Computed values

At the r²SCAN level, CrSi2-type TaGe2(0001) surface (13.6 Å film) shows a vacuum work function of 4.45 eV.
At the GGA-PBEsol level, Mg2Zn3Te5(100) surface (space group Imm2) (4.4 Å film) shows a mean nearest-neighbour (NN) spacing of 2.597 angstrom, a distance between the top and bottom atomic planes of the slab of 3.147 angstrom and a shortest nearest-neighbor distance of 2.550 angstrom.
At the GGA-PBE level, Sc3In2N5 (space group C2/m) shows a unit-cell parameter a of 10.28 angstrom, a unit-cell parameter b of 4.592 angstrom, a unit-cell parameter c of 7.244 angstrom, a theoretical density of 5.953 g/cc, a mean nearest-neighbour (NN) spacing of 2.248 angstrom and a conventional-cell β of 134.8 degrees.
According to GGA-PBE, B1 MgSe has a mean atomic volume of 20.8 Å^3/atom.
At the HSE06@PBE level, GeSi5(010) surface (space group Imm2) (5.8 Å film, hydrogen-capped) shows a calculated band-gap energy of 2.13 eV.
At the revPBE level, ZnZrO3(11-20) surface (space group R3c) (7.9 Å film) shows an ionisation energy of 6.03 eV.
According to PBE+D3(BJ), an isolated sheet of 3R-MoS2 (space group R3m) (2 layers) has a calculated lowest direct band-gap energy E_dir of 1.684 eV.
At the r²SCAN level, Pb3Sn(0001) surface (space group P63/mmc) (14.1 Å film) shows a vacuum work function of 3.74 eV.